rhombohedral CIrV<sub>2</sub> (space group R3m) by GGA-PBEsol -> ρ(300 K) 21.1 uOhm cm
β-Sn (space group I4<sub>1</sub>/amd), +3% uniaxial strain along [110], other dimensions held by r²SCAN -> ρ(300 K) 12.8 uOhm cm; vs observed: unstrained Sn (white, I41/amd): resistivity = 11 μΩ cm (298 K)